Formula & Symmetry & Functional & Result \\
\hline
Ge2V3S6 & R-3 & r2SCAN & bulk modulus K 62 GPa \\
CsMgB3F12 & R-3c & G0W0 with the Bethe-Salpeter equation (from r2SCAN) & computed optical energy gap from BSE on top of G0W0 11.68 eV; energy of the lowest-lying direct excitonic state at the G₀W₀+BSE level 11.68 eV; computed excitonic binding energy entering the optical bandgap 1.83 eV \\